We ran DFT (r2SCAN) on an O atom (bonded to 1 In and 3 Zn; 3.49 Å from the defect) at an O vacancy holding one H (charge +1; as H on metal; the missing O was bonded to 2 In, 1 Ga and 1 Zn; nearest metals In at 2.0 Å, Zn at 2.2 Å, In at 2.8 Å, Ga at 3.3 Å and Ga at 3.5 Å) in a-InGaZnO$_{4}$ (cooling rate 270 K/ps) (remark: such values missed their lab check; a learned potential made the glass; includes a lasting rearrangement of the glass; the sign means little, as η is near 1) and found that its C_Q(¹⁷O) is -2.43 MHz and its quadrupolar asymmetry parameter η$_{Q}$ is 0.99.